{"compound": "Au2Ge4Y3 (110)", "space_group": "C2/m", "system": "thickness t = 8.0 Å", "method": "r2SCAN", "surface energy [J/m^2]": 0.96}
{"compound": "Ir2SiSr2 (100)", "space_group": "C2/c", "system": "thickness t = 9.6 Å", "method": "PET-OMat-S (machine-learned potential)", "surface energy [J/m^2]": 0.77}
{"compound": "MoTa5 (010)", "space_group": "Cmmm", "system": "thickness t = 13.8 Å", "method": "r2SCAN+rVV10+SOC", "surface energy [J/m^2]": 3.03}
{"compound": "B2W (11-20)", "space_group": "R-3m", "system": "thickness t = 6.0 Å", "method": "r2SCAN+SOC", "remark": "doubtful: it includes the strain energy of another functional's geometry", "surface energy [J/m^2]": 2.94}
{"compound": "SrNi4In2", "space_group": "I4/mcm", "system": "(101) surface, 5.5 Å film", "method": "r2SCAN", "surface energy [J/m^2]": 1.14}
{"compound": "Fe4Si2Zr (100)", "space_group": "P4_2/mnm", "system": "thickness t = 10.3 Å", "method": "r2SCAN", "remark": "doubtful", "surface energy [J/m^2]": 2.35}
{"compound": "GeZr (010)", "space_group": "Cmcm", "system": "thickness t = 20.1 Å", "method": "HSEsol+SOC", "remark": "doubtful: it includes the strain energy of another functional's geometry", "surface energy [J/m^2]": 1.72}
{"compound": "Ag4CuAl3", "space_group": "P2/m", "system": "(110) surface, 4.9 Å film", "method": "r2SCAN+D4+SOC", "remark": "doubtful: it includes the strain energy of another functional's geometry", "surface energy [J/m^2]": 0.97}
{"compound": "Al6Co5Cu (010)", "space_group": "Cmmm", "system": "thickness t = 18.2 Å", "method": "r2SCAN", "remark": "doubtful: it includes the strain energy of another functional's geometry", "surface energy [J/m^2]": 2.23}
{"compound": "MgCdS2", "space_group": "Pmmn", "system": "(010) surface, 7.9 Å film", "method": "r2SCAN", "surface energy [J/m^2]": 0.46}
{"compound": "Ca3Zn4 (010)", "space_group": "Immm", "system": "thickness t = 6.6 Å", "method": "MACE-MPA-0 (machine-learned potential)", "surface energy [J/m^2]": 0.72}
{"compound": "AlNbRhRu (110)", "space_group": "P4mm", "system": "thickness t = 4.2 Å", "method": "PBEsol", "surface energy [J/m^2]": 2.26}
{"compound": "O4RhSb (010)", "space_group": "P2_1/c", "system": "thickness t = 6.9 Å", "method": "r2SCAN+rVV10", "surface energy [J/m^2]": 1.81}
{"compound": "Cu3Pt (100)", "space_group": "I4/mmm", "system": "thickness t = 7.4 Å", "method": "LDA", "remark": "doubtful: it includes the strain energy of another functional's geometry", "surface energy [J/m^2]": 2.09}
{"compound": "Au3Ag2", "space_group": "P4/m", "system": "(110) surface, 9.0 Å film", "method": "LDA", "remark": "doubtful: it includes the strain energy of another functional's geometry", "surface energy [J/m^2]": 1.77}
{"compound": "Ir2NiO6 (101)", "space_group": "P4_2/mnm", "system": "thickness t = 8.0 Å", "method": "PBEsol", "surface energy [J/m^2]": 2.29}
{"compound": "CrTa3W4 (110)", "space_group": "P4/mmm", "system": "thickness t = 8.9 Å", "method": "r2SCAN", "surface energy [J/m^2]": 3.09}
{"compound": "Co2Ni5Pd2 (100)", "space_group": "C2/m", "system": "thickness t = 10.2 Å", "method": "EAM (force field)", "surface energy [J/m^2]": 2.13}
{"compound": "Bi2CsF7 (100)", "space_group": "Cmmm", "system": "thickness t = 14.5 Å", "method": "HSE06", "surface energy [J/m^2]": 0.21}
{"compound": "GeSiCSn", "space_group": "Pmm2", "system": "(010) surface, 13.2 Å film", "method": "HSE12s", "remark": "doubtful: it includes the strain energy of another functional's geometry", "surface energy [J/m^2]": 1.18}
{"compound": "Ga2MoTi3 (100)", "space_group": "Cmmm", "system": "thickness t = 4.3 Å", "method": "PBEsol", "surface energy [J/m^2]": 2.12}
{"compound": "CuMgP (10-10)", "space_group": "P6_3mc", "system": "thickness t = 3.4 Å", "method": "PET-OMat-S (machine-learned potential)", "surface energy [J/m^2]": 1.01}
{"compound": "RbNiBr3", "space_group": "P63/mmc", "system": "(10-10) surface, 18.8 Å film", "method": "r2SCAN+rVV10", "remark": "not the ground state", "surface energy [J/m^2]": 0.20}
{"compound": "AgGaO2 (100)", "space_group": "Pna2_1", "system": "thickness t = 10.9 Å", "method": "SCAN+rVV10", "remark": "doubtful: it includes the strain energy of another functional's geometry", "surface energy [J/m^2]": 1.13}